r²SCAN with HSE06 band edges predicts that Ga_{La} in A-lanthanum(III) oxide (remark: r2SCAN misplaces the host's 4f levels; the carriers may be the host's own; a charge may not be stable; the host's gap may be too narrow; the carriers probably lie mostly on the host's atoms) has a transition level (2+/0) above Ev of 0.98 eV and a transition level (2+/0) below Ec of 4.30 eV.

r²SCAN with HSE06 band edges predicts that interstitial N in InAl3As4 in P-43m (an ordered alloy) (remark: a lower state may be missing) has a donor level (1+/0) above Ev of 0.14 eV, a donor level (1+/0) below Ec of 2.01 eV, an acceptor level (0/1−) above Ev of 0.99 eV, an acceptor level (0/1−) below Ec of 1.16 eV, a transition level (1−/3−) above Ev of 1.77 eV and a transition level (1−/3−) below Ec of 0.38 eV.